rock-salt BaTe (Fm-3m) (-1.5% uniaxial strain along [110]) was studied in PBE+D3(BJ), where its m$_h$* (harmonic average over directions) equals 0.384 m₀, its strain energy E$_s$ equals 1.040 meV per atom and its σ$_{uniaxial}$ (tensile > 0) equals -0.507 GPa.
Li2ZrN2 (P-3m1) (-0.8% biaxial strain in the (0001) plane) was studied in PBE, where its m$_h$* (harmonic average over directions) equals 0.513 m₀.
AlIn$_3$N$_4$ (P$\bar{4}$3m, #215) was studied in WC (remark: doubtful), where its m$_h$* (harmonic average over directions) equals 0.961 m₀.
When GeTe (R3m) is measured, the hole mass is 0.3 m_e (2e+20 carriers per cm³, density-of-states). Within PBE, alpha-GeTe (R3m, #160) (biaxially strained by -2% in the (0001) plane) is found to have a m$_h$* (harmonic average over directions) of 0.187 m₀, a strain energy E$_s$ of 6.343 meV per atom and an average of the two in-plane principal stresses (tension taken as positive) of -1.813 GPa.
Within PBE, GaB$_2$N$_2$P (I$\bar{4}$m2, #119) (biaxially strained by +3.6% in the (001) plane) is found to have a m$_h$* (harmonic average over directions) of 0.365 m₀.
MgO (Fm$\bar{3}$m, #225) was studied in PBE+D3(BJ), where its m$_h$* (harmonic average over directions) equals 0.860 m₀.
Within GLLB-SC, B$_2$NP (P$\bar{4}$m2, #115) is found to have a m$_h$* (harmonic average over directions) of 0.293 m₀.
InGaBP$_3$ (Imm2, #44) was studied in r2SCAN, where its m$_h$* (harmonic average over directions) equals 0.234 m₀.
antifluorite Na$_2$Se was studied in PBE+D3(BJ) (remark: doubtful), where its m$_h$* (harmonic average over directions) equals 0.751 m₀.
LiI (Fm$\bar{3}$m, #225) (biaxially strained by +0.75% in the (001) plane) was studied in LDA, where its m$_h$* (harmonic average over directions) equals 0.742 m₀, its strain energy E$_s$ equals 0.433 meV per atom and its average of the two in-plane principal stresses (tension taken as positive) equals 0.392 GPa.
In experiments on unstrained InP (F-43m), the hole mass is 0.4 m_e (298 K). zinc-blende InP (F-43m) (+2.4% uniaxial strain along [111]) was studied in PBE, where its m$_h$* (harmonic average over directions) equals 0.076 m₀, its strain energy E$_s$ equals 4.719 meV per atom and its σ$_{uniaxial}$ (tensile > 0) equals 2.396 GPa.
Within PBE, rock-salt CaO (biaxially strained by +2.4% in the (001) plane) is found to have a m$_h$* (harmonic average over directions) of 0.879 m₀, a strain energy E$_s$ of 10.09 meV per atom and an average of the two in-plane principal stresses (tension taken as positive) of 4.602 GPa.